RPBE//r2SCAN+rVV10 gives the reaction InMe3 → InMe2* + Me* (dissociative adsorption) on bare monoclinic WO3(001) (1.08 nm² cell) (remark: r2SCAN+rVV10 missed its lab check on barriers; a higher saddle may lie on the way; a lower path may exist; the saddle covers only a later part of the step; the saddle covers only part of the step) a reverse reaction barrier of -0.03 eV.

r²SCAN predicts that a Si dangling bond (backed by three C) near the interface of nitrided SiO2 on the polar faces of 4H-SiC (0.7 Å into the 4H-SiC from interface 1, the Si face, (0001), of 4H-SiC against nitrided SiO2, total charge 0, reaction: Si• + NH3 → Si-NH2 + H) (remark: one path at one site in one model; the bonds that change differ from those named; not checked against measurements) has an activation energy of the reverse reaction of 0.30 eV.

HSE06-D3(BJ)//r2SCAN+rVV10 with a ωB97M-V cluster correction gives the etch step (*N)2Si(OH)2 + HF(g) → (*N)SiF(OH)2 + *NH (HF breaking the Si-N back bond; once the site has reacted with 1 H2O; the site also has a dative bond to *NH2) on (0001) surface of β-Si3N4 terminated by NH2 (6.0 nm⁻²) and NH (6.0 nm⁻²) (lateral cell size: 1.50 nm²) (remark: r2SCAN+rVV10 missed its lab check on barriers; a higher saddle may lie on the way; a lower path may exist; includes the relief of any strain from the step before; other bonds change too) an activation energy of the reverse reaction of 2.43 eV.

HSE06-D3(BJ)//r2SCAN+rVV10 gives the etch step *ZrBr2 + HBr(g) → *ZrBr2-Br + H (on 1 O), where Br is shared with Zr (HBr splitting its H-Br bond; once the site has reacted with 2 HBr) on bare (001)-oriented monoclinic ZrO2 surface (lateral cell size: 1.07 nm²) (remark: not checked against measurements; a barrierless path may exist; the molecule first splits at other atoms; the product isn't quite the equation's; the saddle may be that of another motion; the surface is metastable, as it has a lower form) an activation barrier in the backward direction from an intermediate of 0.36 eV.

rev-vdW-DF2//r2SCAN+rVV10 predicts that the etch step *AlCl2 + HCl(g) → *AlCl2-Cl + H (on 1 Cl) (HCl splitting its H-Cl bond; once the site has reacted with 2 HCl) on bare α-Al2O3(1-102) (1.22 nm² cell) (remark: not checked against measurements; a lower path may exist; other bonds change too; the product isn't quite the equation's) has an activation energy of the reverse reaction of 0.35 eV.

HSE06-D3(BJ)//r2SCAN+rVV10 predicts that the etch step *ZnF2 + *O + HF(g) + HF(g) → *ZnF2-F + *O-H + HF(g), where F is shared with Zn and Zn (HF splitting its H-F bond over ZnF2 and O, with a second HF as the proton's relay) on fluorinated wurtzite ZnO(0001) with 5.6 bridging F per nm² (lateral cell size: 1.08 nm²) (remark: not checked against measurements; a barrierless path may exist; a higher saddle may lie on the way; other bonds change too; the polar slab has an unscreened field; the product isn't quite the equation's; the saddle covers only a later part of the step; the saddle covers only part of the step) has a reverse activation energy relative to the adsorbed products of 0.26 eV.

r²SCAN gives oxygen vacancy near the GeO2/Ge(001) interface (2.1 Å into the amorphous GeO2 from interface 1, total charge +1, reaction: Ge-H-Ge → Ge-Ge + H on a nearby anion) (remark: one path at one site in one model; the products have a lower arrangement; not checked against measurements) an activation energy of the reverse reaction of 2.40 eV and a ΔE = E_final − E_initial of -1.09 eV.

r2SCAN+rVV10 predicts that the reaction Ga(CH3)3(g) + NH2* → NH(Ga(CH3)2)* + CH4(g) (exchange with a surface group; the two bonds swap partners) at a surface Ga atom on otherwise bare GaN(10-10) (with an H-terminated N neighbour, 1.32 nm² supercell) (remark: not checked against measurements; a higher saddle may lie on the way; the saddle covers only a later part of the step; the saddle covers only part of the step) has a reverse activation energy from the adsorbed products of 0.33 eV.

HISS predicts that a Ge dangling bond backed by two Si and one Ge near the interface of SiO2 on relaxed Si0.75Ge0.25(001) (0.9 Å into the Si0.75Ge0.25 from interface 1, total charge +1, reaction: Ge-H → bare Ge + H in a nearby bond) (remark: one path at one site in one model; the products have a lower arrangement; the same calculation in HSE06 missed its lab check) has an activation energy of the reverse reaction of 0.43 eV.

RPBE gives a Ga dangling bond (backed by three N) near the interface of SiO2 on the polar faces of GaN (0.7 Å into the GaN from interface 1, the Ga face, (0001), of GaN against SiO2, total charge 0, reaction: Ga• + HCl → Ga-Cl + H) (remark: one path at one site in one model; the released atom ends up bonded, not free; an end point may not be fully relaxed; the climb out of an intermediate well exceeds this barrier; more than one step, with one saddle converged; not checked against measurements) an activation energy of the reverse reaction of 0.05 eV.

r2SCAN+rVV10 gives the reaction SiH4(g) → SiH3* + H* (dissociative adsorption) at two atoms of one trimer (bare As and bare As) on clean (111)B surface of InAs with 2×2 reconstruction (1.92 nm² simulation cell) (remark: this method missed its lab check on barriers; other bonds change too) a reverse reaction barrier of 0.63 eV.

rev-vdW-DF2//r2SCAN+rVV10 gives the etch step *RuI + *I → RuI2(g) (the Ru is an adatom, and takes I from the terrace) on I-covered Ru(0001) (1.0 I atoms per nm² on the terrace) (in-plane supercell area: 1.01 nm2) (remark: not checked against measurements; its electronic state is in doubt) a reverse activation energy from the adsorbed products of 0.06 eV.

rev-vdW-DF2//r2SCAN+rVV10 gives the reaction CBr4(g) → CBr3* + Br* (dissociative adsorption; CBr3 goes to the P atom and Br to the In atom) at two top atoms that face each other across a trough (bare In and bare P) on clean InP(110) (1.47 nm² cell) (remark: r2SCAN+rVV10 missed its lab check on barriers; its electronic state is in doubt; other bonds change too) a reverse reaction barrier of 1.70 eV.

RPBE//r2SCAN+rVV10 gives the etch step PF3(g) → F (on 2 Ga) + PF2 (on 1 Ga and 1 O), with the surface's Ga-O parted (PF3 breaking its P-F bond) on bare β-Ga2O3(010) slab (lateral cell size: 1.37 nm²) (remark: not checked against measurements; the path starts from an adduct; the saddle covers only a later part of the step; the saddle covers only part of the step; the surface is metastable, as it has a lower form) an activation energy of the reverse reaction of 2.03 eV.

HSE06-D3(BJ)//r2SCAN+rVV10 gives the reaction SiH3* + H* → SiH2* + H2(g) (elimination from an adsorbed fragment; the group's H leaves with the other site's H) at neighbouring atoms of two dimers in one row (Ge-SiH3 and Ge-H) on otherwise H-passivated Ge(001)-2×1 surface (2.56 nm² simulation cell) (remark: not checked against measurements) a reverse activation energy from the adsorbed products of 1.38 eV.

LC-ωPBE gives an As DB with one Al, one Ga and one In back bond near the Al2O3/As-terminated In0.5Ga0.5As(001) interface (1.0 Å into the In0.5Ga0.5As from interface 2, the lower As-terminated (001) face of In0.5Ga0.5As against Al2O3, total charge 0, reaction: As• + H2S → As-SH + H) (remark: one path at one site in one model; the released atom ends up bonded, not free; an end point may not be fully relaxed; the end is hardly a minimum; the climb out of an intermediate well exceeds this barrier; more than one step, with one saddle converged; HSE06 and r2SCAN have different tops; no saddle lies above both ends; not checked against measurements) an activation energy of the reverse reaction of 0.49 eV.

HISS gives a Ge dangling bond (backed by two Ge and one O) near the interface of Al2O3 on Ge(001) (0.3 Å into the Ge from interface 2, the lower (001) face of Ge against Al2O3, total charge 0, reaction: Ge-H → H in one of that atom's back bonds) (remark: one path at one site in one model; the bonds that change differ from those named; the products have a lower arrangement; not checked against measurements) an activation energy of the reverse reaction of 0.45 eV and a ΔE = E_final − E_initial of 0.90 eV.

r²SCAN predicts that a Si dangling bond (backed by one Ge, one O and one Si) near the interface of SiO2 on Si0.5Ge0.5(001) strained to Si (0.7 Å into the Si0.5Ge0.5 from interface 2, total charge 0, reaction: Si• + HF → Si-F + H) (remark: one path at one site in one model; the released atom ends up bonded, not free; an end point may not be fully relaxed; more than one step, with one saddle converged; the path dips below its end; not checked against measurements) has an activation energy of the reverse reaction of 1.23 eV.

HSE06+D3(BJ) predicts that an O vacancy near the interface of amorphous SiO2 on single-layer MoS2 (8.0 Å into the amorphous SiO2 from interface 1, total charge +1, reaction: Si-H-Si → Si-Si + H on a nearby anion) (remark: one path at one site in one model; may include a change elsewhere in the stack; the products have a lower arrangement; not checked against measurements) has an activation energy of the reverse reaction of 1.68 eV and a ΔE = E_final − E_initial of 0.74 eV.

rev-vdW-DF2//r2SCAN+rVV10 predicts that the etch step (*O)SiF3 + HCl(g) + NH3(g) → *OH + NH3(g) + SiClF3(g) (HCl breaking the last Si-O back bond, with NH3 as the proton's relay; once the site has reacted with 2 HF) on amorphous SiO2 with 4.1 OH per nm² (at the Si that starts bonded to F at 1.56, F at 1.57, F at 1.57 and O at 1.60 Å, whose 1.60 Å bond breaks, 1.45 nm² cell) (remark: r2SCAN+rVV10 missed its lab check on barriers; a barrierless path may exist; a higher saddle may lie on the way; one patch of a glass that a learned potential made; one site of one small amorphous model; the product is barely a minimum; the saddle covers only a later part of the step; the saddle covers only part of the step; the surface is metastable, as it has a lower form) has a reverse activation energy relative to the adsorbed products of 0.00 eV.

HSE06-D3(BJ)//r2SCAN+rVV10 predicts that the etch step (*Si)Si(OH)3 + H2O(g) → *SiH + Si(OH)4(g) (H2O breaking the last Si-Si back bond; once the site has reacted with 2 H2O) on Si0.5Ge0.5(100)(2×1) with two H per dimer (one on each atom) (before its 2.35 Å bond breaks, the reacting Si has bonded neighbors O at 1.63, 1.64, 1.64 Å and Si at 2.35 Å, simulation cell area 1.22 nm²) (remark: r2SCAN+rVV10 missed its lab check on barriers; may include the relief of strain in an etched pit; one random arrangement of the alloy) has a reverse activation energy relative to the adsorbed products of 2.27 eV.

HISS gives an O vacancy near the interface of Al2SiO5 on GaN(0001) (2.4 Å into the amorphous Al2SiO5 from interface 1, the Ga face, (0001), of GaN against Al2SiO5, total charge +1, reaction: among the atoms of Si-H-Si, a step that breaks O-Al, O-Si, O-Al and Si-H and forms O-H, Al-O and Si-Si) (remark: one path at one site in one model; a more direct path may be much lower; the products have a lower arrangement; not checked against measurements) an activation energy of the reverse reaction of 2.04 eV.

r²SCAN gives a Ga dangling bond (backed by three N) near the interface of SiO2 on the polar faces of Al0.25Ga0.75N (0.6 Å into the Al0.25Ga0.75N from interface 1, the metal face, (0001), of Al0.25Ga0.75N against SiO2, total charge 0, reaction: among the atoms of Ga-H + HCl, a step that breaks Ga-O, Ga-H and Cl-H and forms Al-Cl and H-H) (remark: one path at one site in one model; a more direct path may be much lower; an end point may not be fully relaxed; may include a change elsewhere in the stack; more than one step, with one saddle converged; the path dips below its end; not checked against measurements) an activation energy of the reverse reaction of 1.37 eV.

ωB97M-V//r2SCAN+rVV10 predicts that the ligand transfer F* + BCl3 → Cl* + BFCl2, which hands Cl to a top Ga atom (originally bonded to 5 F; already with 2 Cl in place of as many F) on fivefold-coordinated site on GaF3(01-12) (in-plane supercell area: 2.01 nm2) (remark: r2SCAN+rVV10 missed its lab check on barriers; a higher saddle may lie on the way; other bonds change too; the saddle covers only part of the step) has a reverse activation energy from the adsorbed products of 1.74 eV.

r2SCAN+rVV10 gives the etch step (*Si)2SiBr2 + Br2(g) → (*Si)SiBr3 + *SiBr (Br2 breaking the Si-Si back bond; once the site has reacted with 1 Br2) on Si(100)-(2×1), with one Br on each dimer atom (1.18 nm² cell) (remark: this method missed its lab check on barriers; a higher saddle may lie on the way; a ligand bridges two atoms, which the equation doesn't show; a lower path may exist; includes the strain of a crowded layer; one ligand starts as a bridge to another atom; other bonds change too; the saddle covers only a later part of the step; the saddle covers only part of the step) an Ea,rev of 2.39 eV.

RPBE predicts that a Si dangling bond (backed by three Si) near the interface of HfSiO4 on Si(001) (0.6 Å into the Si from interface 1, the upper (001) face of Si against HfSiO4, total charge 0, reaction: Si-H → bare Si + H on a nearby anion) (remark: one path at one site in one model; the end is hardly a minimum; the same calculation in HSE06 missed its lab check) has an activation energy of the reverse reaction of 0.03 eV and a ΔE = E_final − E_initial of 1.71 eV.

HSE06-D3(BJ)//r2SCAN+rVV10 predicts that the ligand transfer Cl* + SiI(CH3)3 → I* + SiCl(CH3)3, which hands I to a top Hf atom (originally bonded to 4 O and 3 Cl) on chlorinated m-HfO2(-111) with 9.2 Cl/nm² (in-plane supercell area: 1.31 nm2) (remark: r2SCAN+rVV10 missed its lab check on barriers; a far lower form of the product probably exists; a lower path may exist; includes the strain of a crowded layer) has an energy barrier of the back reaction from an intermediate of 0.20 eV.

r2SCAN+rVV10 predicts that the ligand transfer F* + AlCl(CH3)2 → CH3* + AlFCl(CH3), which hands CH3 to a top In atom (originally bonded to 6 F; already with 1 CH3 in place of as many F) on InF3(01-12) (in-plane supercell area: 1.17 nm2) (remark: this method missed its lab check on barriers; a higher saddle may lie on the way; a lower path may exist; other bonds change too; the barrier may be largely the molecule's release from another site) has a reverse activation energy from the adsorbed products of 2.05 eV and an overall barrier including desorption (largest rise from any state to a later one) of 2.40 eV.

r²SCAN predicts that a Si dangling bond (backed by three Si, a centre of the Pb family) near the interface of Si(001)/SiO2 system (0.9 Å into the Si from interface 1, total charge 0, reaction: Si-Cl + H2O → Si-OH + HCl) (remark: one path at one site in one model; the products have a lower arrangement; not checked against measurements) has an activation energy of the reverse reaction of 0.03 eV and a ΔE = E_final − E_initial of 1.51 eV.

HSE predicts that oxygen vacancy near the HfO2/Ge(001) interface (1.2 Å into the amorphous HfO2 from interface 1, the upper (001) face of Ge against HfO2, total charge +1, reaction: H in the O vacancy → the vacancy + H on a nearby anion) (remark: one path at one site in one model; the products have a lower arrangement; not checked against measurements) has an activation energy of the reverse reaction of 0.52 eV and a ΔE = E_final − E_initial of -0.20 eV.

RPBE//r2SCAN+rVV10 gives the etch step *MoO2 + *O → MoO3(g) (the Mo is an adatom, and takes O from the terrace) on O-covered Mo(110) (3.6 O atoms per nm² on the terrace) (in-plane supercell area: 1.12 nm2) (remark: not checked against measurements; a lower path may exist; its electronic state is in doubt) a reverse activation energy from the adsorbed products of 0.31 eV.

ωB97M-V//r2SCAN+rVV10 predicts that the reaction H2S(g) → SH* + H* (dissociative adsorption) at two atoms of one trimer (bare As and bare As) on clean (111)B surface of GaAs with 2×2 reconstruction (1.66 nm² simulation cell) (remark: r2SCAN+rVV10 missed its lab check on barriers; other bonds change too) has a reverse reaction barrier of 0.49 eV.